Within DFT (r2SCAN), GaTi2S4 (Fd-3m) is found to have a nearest neighbours (Ga–S) of 2.30 Å and a nearest neighbours (Ti–S) of 2.49 Å. Within r2SCAN+rVV10, LiTl3Np2Te6 (C2/m) is found to have a nearest neighbours (Np–Te) of 3.04 Å, a nearest neighbours (Li–Te) of 3.08 Å and a nearest neighbours (Tl–Te) of 3.39 Å.